Computed values

crystal & case & theory & remark & isotropic hfcc a(³¹P) [MHz] & ³¹P dipolar HFC A_dip (A∥ = A_iso + 2A_dip) [MHz] \\
\hline
3C-gallium(III) phosphide & defect pair of substitutional tellurium on the phosphorus site and a phosphorus monovacancy, charge +1, spin 1/2, about C1 symmetry, nucleus: P with 4 Ga at 2.35 to 2.36 Å, 5.91 Å from the atom with the most spin & DD-PBE0 on HSE06 geometries & this charge is never the stable one; the isotropic part lacks core polarization & 93.9 & 9.81 \\